Computed values

palladium platinum silicide (PdPtSi) in P4/nmm, #129 by PBEsol => calculated band gap 0.00 eV
Ti2In5 intermetallic, thin film exposing the (100) face, ~10 Å thick by HSE12s => calculated band gap 0.00 eV
Br1 H1 K2 O1 in P21/m, #11 by HSE06 => calculated band gap 5.10 eV
hafnium tungsten titanium oxide (HfW2TiO8) in Imm2, #44, (100) facet, 10.1 Å thick film by HSE06 => calculated band gap 0.00 eV
Mg1 Se3 Te1 Zn3 in P3m1, #156 by HISS => calculated band gap 1.86 eV
zirconium indium carbide (Zr3InC) in C2/m, #12, (100) facet, 9.7 Å thick film by r2SCAN+SOC => calculated band gap 0.00 eV
Mg1 O6 Si2 Sn1 in R3, #146, nanosheet, thickness of 2 layers by HSE06+D3 => calculated band gap 3.51 eV
Fe8Ni2InGa3 intermetallic in Pm, #6 by SOGGA11 => calculated band gap 0.00 eV